Calculated properties

anatase cell of 8 TiO2 units in which vanadium replaces 2 of the titanium atoms and nitrogen replaces 2 of the oxygen atoms, most stable of the configurations tested, unstressed P21 structure, axes as in ideal anatase with a ≤ b, single-domain constant-strain values at 0 K; r²SCAN+rVV10 with PBEsol's Born charges and ε∞ (remark: this method missed its lab check; the cell is polar, so this may be a frozen ferroelectric's response); b-axis relative permittivity between −1 and +1 MV/cm 45.5; induced polarization along b at 1 MV/cm (stiffer sense) 3.88 μC/cm²; charged energy density for a b-axis field of 1 MV/cm with the dielectrically stiffer polarity 1.93 J/cm³; P(1 MV/cm) − P(0) along the softer sense of b 4.00 μC/cm²; stored energy density at 1 MV/cm along the b axis for the softer field polarity 2.01 J/cm³